Compound & Symmetry & Case & Functional & Result & experiment \\
\hline
Bi2 Mn1 Se2 Te2 & R$\bar{3}$m, no. 166 & - & PBE+D3(BJ) & formation enthalpy -0.3 eV/atom & - \\
Pb1 Se1 & Cmcm, no. 63 & two-dimensional crystal, 4 layers & rev-vdW-DF2 & E$_{vac}$ − E$_{CBM}$ 3.7 eV & Pb1 Se1 (Fm-3m): electron affinity = 4.2 eV \\